Simulation summary

Q: What does r2SCAN+rVV10 give for a gain peak (mostly the symmetric C-H stretch of CH3 bonded to N) in the infrared difference spectrum (after less before, reacting groups only, field normal to the surface, 20 cm-1 line width) of the step O-H* + Hf(NEtMe)4 → O-Hf(NEtMe)3* + HNEtMe on (101) surface of α-cristobalite SiO2 with 4.9 Q³ silanols/nm² (1.6 nm² cell) (remark: such values missed their lab check in r2SCAN+rVV10; the product may have lower forms)?
A: The harm. freq. is 2927 1/cm.

Task: estimate the GGA-PBEsol result for the band of the antisymmetric deformation of SiH3 bonded to Si (2 modes per cell) at the reacting site after the step Si2H6(g) → Si2H5* + H* (at the two atoms of one dimer (bare Si and bare Si)) on otherwise H-terminated Si(001)-2×1 (2.4 nm² cell) (remark: the product may have lower forms).
Answer: ω_harm (intensity-weighted mean) 882 1/cm